Calculated properties

Crystal  Space group  Theory  Calculated electronic band gap [eV]
AmRb₄O₄  C2/m, #12  HSE06  0.00